Mg4Se3Te in Cm, +0.5% strain applied along the [010] axis | PBEsol | elastic strain energy 0.075 meV per atom | σ_uniaxial (tensile > 0) 0.187 GPa
PdTa in P4/nmm, biaxially strained by +3% in the (001) plane, cell otherwise fixed | PET-OMat-S (machine-learned potential) | elastic strain energy 38.19 meV per atom | average in-plane stress (tensile positive) 11.52 GPa
AlInO6W in P-31c, (0001) plane strained biaxially by +2% | SCAN+rVV10 | elastic strain energy 9.900 meV per atom | average in-plane stress (tensile positive) 7.393 GPa
Mg4Se2SnTe3 in R3m, biaxially strained by +2% in the (0001) plane, cell otherwise fixed | PBEsol | elastic strain energy 7.236 meV per atom | average in-plane stress (tensile positive) 2.252 GPa